formula  symmetry  case  functional  remark  result
orthorhombic HfTi2GeO8  #71  phosphorus incorporated on the oxygen sublattice (next to 1 Hf and 2 Ti), substituted fraction x = 1/32  DFT (r2SCAN)  doubtful: two programs disagree under PBEsol  substitutional energy 7.56 eV
1T-HfTe2  #164  arsenic incorporated on the tellurium sublattice, substituted fraction x = 1/18  LDA+SOC  -  density of electronic states g(E) within roughly 0.4 eV on either side of the Fermi level 0.293 states/eV per atom
monoclinic Ca2Pd2Bi (010)  #15  11.3 Å thin film  vdW-DF  -  density of electronic states g(E) within roughly 0.2 eV on either side of the Fermi level 0.411 states/eV per atom
triclinic Pb2Sn2S3Te  #2  neutral antisite sulfur on the lead sublattice, 32-atom supercell, referenced to the pure elements  DFT-PBEsol  -  energy of formation 1.89 eV
orthorhombic NaO (110)  #64  4.3 Å thin film  DFT-PBEsol  -  VBM depth below vacuum 3.08 eV
tetragonal Ti2Al5  #139  tantalum incorporated on the titanium sublattice, substituted fraction x = 1/10  DFT-PBEsol  -  density of electronic states g(E) within roughly 0.4 eV on either side of the Fermi level 0.675 states/eV per atom
Ni2AuZn  Pmmn  (100) surface, 6.4 Å film  hybrid DFT (HSE06)  -  calculated energy gap 0.00 eV
orthorhombic Cd2HgZnTe4  #38  -  DFT-PBEsol  -  average volume per atom 32.7 Å3/atom
orthorhombic Mg3CrN4  #31  -  DFT (LDA)  doubtful: it includes the strain energy of another functional's geometry  ΔEf -0.95 eV atom⁻¹
tetragonal La2Pt4Ga3Al  #115  -  hybrid DFT (HSE06)  -  density of electronic states g(E) within roughly 0.4 eV on either side of the Fermi level 0.570 states/eV per atom
Ni2CuSn4  R-3m  -  DFT-PBEsol  -  density of electronic states g(E) within roughly 0.2 eV on either side of the Fermi level 0.350 states/eV per atom; G_VRH 46.69 GPa; Hill Young's modulus EH 121.6 GPa; stiffness matrix element C11 155.9 GPa; stiffness matrix element C12 78.11 GPa; stiffness matrix element C13 70.82 GPa
orthorhombic Sr2IrAuIn4 (010)  #38  11.2 Å thin film  PET-OMat-S (machine-learned potential)  -  E_surf 0.74 J/m2